Computed values

compound, case, functional, remark, Bader atomic charge q(N) in the electronic ground state [e], "N Bader charge (core-hole state, incl. hole charge) [e]", Bader electrons gained by the adsorbate upon core-hole creation (overestimates the charge transfer)
"dehydrated a-SiO2 surface carrying free OH groups (1.4 per nm²) alongside strained, exposed Si atoms", "N atom (bonded to 2 C and Si, and to Si of the surface) of intact adsorbed SiMe2(NMe2)2, surface coverage 0.69 nm⁻²", r2SCAN on r2SCAN+rVV10 geometries, "one small patch, and a learned potential made the glass; the surface is metastable, as it has a lower form", -1.57, -1.36, 0.14